Ge23Se (P1), close dopant pair by DFT-r2SCAN => shortest Se–Se distance 3.048 Å